Computed values

We ran GFN1-xTB (tight binding) on MoSSe in P$\bar{6}$m2, #187 (at 2 GPa) (remark: doubtful: it relaxed to a cell whose proportions differ from the given one's by over 8%) and found that its lowest Γ-point phonon frequency excluding acoustic modes (imaginary reported as negative) is 25.06 cm^-1.
When Sn$_{2}$SrPbO$_{6}$ in P$\bar{6}$m2, #187 is calculated with PET-OMat-S (machine-learned potential), the atomic volume is 15.8 Å^3/atom.
When Cu$_{5}$In$_{3}$O$_{4}$ in Cm, #8 is calculated with PW91 (remark: doubtful), the density of electronic states g(E) within roughly 0.4 eV on either side of the Fermi level is 0.204 states/eV per atom.
When B$_{2}$AlP$_{2}$Sb in P3m1, #156 is calculated with PBEsol+SOC, the electron effective mass is 0.36 m₀.